HF-dosed m-HfO2(-111), initially clean, at an uptake of 10.7 HF nm⁻², A = 1.31 nm² per surface cell by r2SCAN+rVV10 (remark: a rebuilt layer, which a real surface needn't reach; from a provisional projection) => H-O ICOHP (avg.), added H attached to 1 O -9.04 eV, mean BO(H–O) by ICOBI, added H bonded to 1 O 0.72